With r2SCAN, we obtain for rhombohedral SrCoNi2 (#166) a d ln M/d ln V of 0.56 and a K of 72.3 GPa. Calculations on TiMnRu2 (P4/mmm) with r2SCAN yield a d ln M/d ln V of 0.80 and a K of 217 GPa. With r2SCAN, we obtain for hexagonal Gd3CoAl3Ge2 (#189) a d ln M/d ln V of 0.25 and a K of 90.1 GPa. With r2SCAN, we obtain for tetragonal Gd2MgGe2 (#127) a d ln M/d ln V of 0.04 and a K of 74.4 GPa. Calculations on ZrMn4Al8 (I4/mmm) with r2SCAN yield a d ln M/d ln V of 1.60 and a K of 107 GPa. Calculations on rhombohedral Ti2Se3 (#167) with r2SCAN yield a d ln M/d ln V of 0.40 and a K of 83.4 GPa. Calculations on monoclinic FeSiB (#12) with r2SCAN yield a d ln M/d ln V of 2.80 and a K of 211 GPa. With r2SCAN, we obtain for tetragonal Zr2FeRh (#123) a d ln M/d ln V of 2.64 and a K of 149 GPa. With r²SCAN+U, we obtain for cubic YbCu3Fe4O12 (#204) a d ln M/d ln V of 0.15 and a K of 209 GPa. With r2SCAN, we obtain for monoclinic ZrMnZn11 (#12) a d ln M/d ln V of 0.57 and a K of 103 GPa. Calculations on cubic Sc6Sn2N (#225) with r2SCAN yield a d ln M/d ln V of 0.31 and a K of 87.0 GPa. With r2SCAN, we obtain for monoclinic Hf2FeGe (#11) a d ln M/d ln V of 1.52 and a K of 137 GPa. Calculations on hexagonal Fe2Al5 (#194) with r2SCAN yield a d ln M/d ln V of 1.92 and a K of 118 GPa. With r2SCAN, we obtain for tetragonal MgV4Rh5 (#123) a d ln M/d ln V of 2.61 and a K of 195 GPa. Calculations on rhombohedral NaYbS2 (#166) with r2SCAN yield a d ln M/d ln V of -0.08 and a K of 47.0 GPa. Calculations on FePt5 (Cmmm) with r2SCAN yield a d ln M/d ln V of 0.46 and a K of 253 GPa.